Simulation summary

subsurface interstitial C under the N-terminated ε-TaN(10-11) surface, 1.2 C atoms/nm², most stable site 2.15 to 4.3 Å deep; rev-vdW-DF2 (remark: this method missed its lab check on pure metals; metastable, as a structure with a displaced host atom lies lower); energy of absorption of carbon with respect to gaseous CH4 minus 2 H2 (negative when exothermic): 5.23 eV; relative energy (on-surface carbon taken as zero): 3.45 eV
interstitially dissolved hydrogen just under the stepped (211) face of rhodium, H areal density 1.4 nm⁻², energetically preferred site between 2.15 and 4.3 Å deep; BEEF-vdW on rescaled rev-vdW-DF2 geometries; E_abs(H) vs. ½ H2(g) (exothermic if < 0): 0.46 eV